Simulation summary

Calculations on Nb1 O6 Pb2 Sc1 in Amm2, No. 38 with r2SCAN meta-GGA yield a unit-cell edge length a of 8.063 Å, a lattice parameter b of 5.840 Å, a c-axis lattice parameter of 5.946 Å, a density of 7.689 g/cm^3 and an average nearest-neighbor distance ⟨dNN⟩ of 2.033 Å.
With HSE06 hybrid DFT, we obtain for Mg1 Pb3 Sn2 Te6 in C2/m, No. 12 (at 4 GPa) a unit-cell edge length a of 19.16 Å, a lattice parameter b of 4.387 Å, a c-axis lattice parameter of 8.806 Å, a density of 7.616 g/cm^3 and an average nearest-neighbor distance ⟨dNN⟩ of 3.041 Å.